Simulation summary

Calculations on the gas-phase reaction Ti(OiPr)4 + NH3 → Ti(NH2)(OiPr)3 + iPrOH with ωB97M(2)//PBE0-D3(BJ) (remark: not checked against measurements) yield a ΔrH(298 K) of 77.1 kJ mol⁻¹.